First-principles data

(100) Ti₃SiC surface (#221)
functional: r²SCAN
r²SCAN ΔE_ads(H): -0.851 eV

SrMn₂F₆ (#62)
functional: r2SCAN+U
volumetric mass density: 4.00 g/cm^3
energy relative to competing phases: 9 meV atom⁻¹

MgNi₄O₆ (#63)
functional: r²SCAN
E_f: -1.41 eV/atom

wurtzite zinc sulfide
functional: r2SCAN+rVV10
total magnetic moment per atom: 0.00 μB/atom